When KPN2 [Fd-3m] (cell parameters taken from RbPN2) is calculated with WC, the calculated band gap E_g is 2.26 eV.
We ran DFT (PBEsol) on chalcopyrite CuBSe2 (-4.5% strain applied along the [001] axis) and found that its calculated band gap E_g is 1.05 eV.
When HfZrCSe [P-6m2] (on the lattice of HfZrCS) is calculated with rSCAN, the calculated band gap E_g is 0.00 eV.
We ran AM05 on ZrAuAg [I4mm] and found that its calculated band gap E_g is 0.00 eV.
We ran HSE03 on HfNbW2C4 [Cmmm] (cell parameters taken from HfNbTi2C4) and found that its calculated band gap E_g is 0.00 eV.
When Ti4O [Pm-3m] is calculated with WC, the calculated band gap E_g is 0.00 eV.
When BeS (F-43m) is measured, the band gap is 5.5 eV. When BeS [P-3m1] is calculated with DD-PBE0, the calculated band gap E_g is 5.25 eV.
We ran HSE12s on ordered Sc0.75Al0.25N [I4/mmm] (under an applied pressure of 10 GPa) and found that its calculated band gap E_g is 1.50 eV.
When AgIn3As2Se2 [P-4m2] is calculated with MS0, the calculated band gap E_g is 0.00 eV.
We ran GW (G0W0 from PBEsol) on AlBN2 [R3m] (under +0.75% shear between [1-100] and [0001]) and found that its calculated band gap E_g is 4.08 eV.
When BaRhZn2 [R3m] is calculated with HSE06 hybrid DFT, the calculated band gap E_g is 0.00 eV.
We ran r2SCAN+D3(BJ) on VCl2 [C2/m] (under +3% shear between [010] and [001]) and found that its calculated band gap E_g is 2.33 eV.